Computed values

At the WC level, wurtzite SiC (remark: doubtful: it includes the strain energy of another functional's geometry) shows a mixing energy relative to Si and C in the P63/mmc structure of -273.0 meV atom⁻¹. At the SevenNet-0 (machine-learned potential) level, monoclinic RuNiGeSi in P2₁/m shows a formation energy of -0.45 eV/atom. At the DFT (PBE) level, the (112̄0) facet of trigonal indium gallium aluminum arsenide InGaAlAs₃ in P3m1 (8.2 Å thin film) shows a conduction band minimum below the vacuum level of 3.84 eV. According to optB88-vdW, a neutral Zr vacancy in ZrO2 in P42/nmc (24-atom cell) has a total spin moment per cell of 4 μB and a maximum spin magnetic moment on a single atom of 0.600 μB.